Calculated properties

Crystal  Symmetry  Case  Method  Remark  Surface energy [J/m2]
Cr3Si4  I4/mmm  (110) surface, 10.7 Å film  DFT-HSE06  doubtful: it includes the strain energy of another functional's geometry  2.14
W$_2$NiP$_3$  C2/m, monoclinic  (1 0 0) facet, 18.2 Å film  DFT-PBEsol  -  2.12
powellite (calcium molybdate)  -  (0 0 1) facet, 8.5 Å film  DFT (LDA)  -  0.73
ordered Ga$_{0.25}$Al$_{0.75}$As$_{0.75}$Sb$_{0.25}$  P3m1, trigonal  (11$\bar{2}$0) facet, 10.2 Å film  DFT-r2SCAN  -  0.61
BaV$_2$F$_6$  P$\bar{3}$1m, trigonal  (11$\bar{2}$0) facet, 11.0 Å film  DFT-r2SCAN  not the ground state  0.71
chalcopyrite In$_{0.5}$Ga$_{0.5}$Sb  -  (1 1 0) facet, 6.7 Å film  DFT-PBEsol  -  0.52
GaAl3P3As  P3m1  (11-20) surface, 5.8 Å film  DFT-PBEsol  -  0.88
AgCuGa4  P4/mmm  (101) surface, 3.4 Å film  DFT-HSE06  doubtful: it includes the strain energy of another functional's geometry  0.67
Hf$_4$AuGaN$_2$  P$\bar{6}$m2, hexagonal  (11$\bar{2}$0) facet, 4.8 Å film  DFT-r2SCAN  -  1.95
Ti$_4$MoIr$_5$  P4/mmm, tetragonal  (1 1 0) facet, 6.1 Å film  DFT-HSE06  doubtful: it includes the strain energy of another functional's geometry  2.72
BaZn$_2$Al$_5$  Immm, orthorhombic  (1 0 0) facet, 4.2 Å film  GAM  doubtful: it includes the strain energy of another functional's geometry  0.91
TaNbC2  I41/amd  (001) surface, 4.4 Å film  PET-OMAD-S (machine-learned potential)  -  1.71
TiRhPtZn  I$\bar{4}$m2, tetragonal  (1 0 0) facet, 6.0 Å film  PET-OMat-S (machine-learned potential)  -  1.96
Mg2SiO4  Fddd  (001) surface, 5.4 Å film  rigid-ion Morse (force field)  -  1.35
TaPt$_2$  Immm, orthorhombic  (0 0 1) facet, 12.7 Å film  PET-MAD-S 1.6 (machine-learned potential)  -  2.21
lanthanum niobate  Cmc2$_1$, orthorhombic  (1 1 0) facet, 7.6 Å film  DFT-r2SCAN  -  0.94